r2SCAN run on calcium cadmium oxide CaCd3O4 [Cmmm] finished: formation energy = -1.76 eV/atom
r2SCAN run on gadolinium copper tin sulfide Gd3CuSnS7 [P6_3] finished: formation energy = -1.65 eV/atom